Simulation summary

Within DFT (r2SCAN), In2ZnAg3 (space group C2/c) is found to have an electrons per atom (filled shells, In 5p) of 2.6 and a band centre from the Fermi level (filled shells, In 5p) of -3.34 eV.
Co3Sr8N8 (space group C2/m) was studied in DFT (r2SCAN), where its electrons per atom (filled shells, Co 3d) equals 7.2, its band centre from the valence band top (filled shells, Co 3d) equals -3.45 eV, its electrons per atom (filled shells, N 2p) equals 4.6 and its band centre from the valence band top (filled shells, N 2p) equals -2.53 eV.
Within DFT (r2SCAN), Zn7S2O18H10 (space group P-1) is found to have an electrons per atom (filled shells, O 2p) of 5.1 and a band centre from the valence band top (filled shells, O 2p) of -3.52 eV.
protactinium tetrafluoride (space group P-42_1c) was studied in DFT (r2SCAN), where its electrons per atom (filled shells, Pa 6d) equals 1.1, its band centre from the valence band top (filled shells, Pa 6d) equals -7.80 eV, its electrons per atom (filled shells, Pa 5f) equals 1.6, its band centre from the valence band top (filled shells, Pa 5f) equals -2.62 eV, its electrons per atom (filled shells, F 2p) equals 5.4 and its band centre from the valence band top (filled shells, F 2p) equals -6.64 eV.
Within DFT (r2SCAN), Sc5SiS4 (space group I4/m) is found to have an electrons per atom (filled shells, Sc 3d) of 1.9, a band centre from the Fermi level (filled shells, Sc 3d) of -3.47 eV, an electrons per atom (filled shells, Si 3p) of 3.4, a band centre from the Fermi level (filled shells, Si 3p) of -2.39 eV, an electrons per atom (filled shells, S 3p) of 4.8 and a band centre from the Fermi level (filled shells, S 3p) of -5.39 eV.
Within DFT (r2SCAN), PdNi8 (space group I4/mmm) is found to have an electrons per atom (filled shells, Ni 3d) of 8.8, a band centre from the Fermi level (filled shells, Ni 3d) of -2.33 eV, an electrons per atom (filled shells, Pd 4d) of 9.3 and a band centre from the Fermi level (filled shells, Pd 4d) of -3.79 eV.
WNb7 (space group I4/mmm) was studied in DFT (r2SCAN), where its electrons per atom (filled shells, Nb 4d) equals 4.2, its band centre from the Fermi level (filled shells, Nb 4d) equals -1.71 eV, its electrons per atom (filled shells, W 5d) equals 4.9 and its band centre from the Fermi level (filled shells, W 5d) equals -1.89 eV.
Ba12As5N2 (space group C2/m) was studied in r²SCAN+rVV10, where its electrons per atom (filled shells, Ba 5p) equals 6.0, its band centre from the valence band top (filled shells, Ba 5p) equals -14.14 eV, its electrons per atom (filled shells, As 4s) equals 1.8, its band centre from the valence band top (filled shells, As 4s) equals -9.85 eV, its electrons per atom (filled shells, As 4p) equals 4.8 and its band centre from the valence band top (filled shells, As 4p) equals -1.91 eV.